First-principles data

Calculations on TiWIn6 [C2/m] with LDA yield a mean density of states in a window of roughly ±0.2 eV centred on EF of 0.585 states/eV per atom.

Calculations on Zr₂Sn₃Se₁₀ [C2/m, No. 12] ((100) plane strained biaxially by +3%) with r²SCAN+rVV10 yield an atomic volume of 27.5 A^3/atom.

Calculations on Sn₂SSe₃ [P3m1, No. 156] with PBE+D3(BJ) yield a unit-cell parameter a of 3.793 angstrom, a c-axis length of 11.89 angstrom, a theoretical density of 5.678 g/cm³ and an average nearest-neighbor distance of 2.683 angstrom.

With PBEsol, we obtain for In₂GaAlO₆ [Cm, No. 8] an atomic volume of 11.2 A^3/atom.